Calculated properties

## PbGe2F6 (space group C2/m)
r²SCAN results
computed widest gap near the Fermi level: 3.640 eV
computed gap between filled and empty levels: 3.640 eV

## Zn₇S₄Se₃ (space group Cm, monoclinic), Cd incorporated on the Zn sublattice (site 4 of 7), 1 in 14
HSE06 results
computed widest gap near the Fermi level: 2.540 eV
computed gap between filled and empty levels: 2.540 eV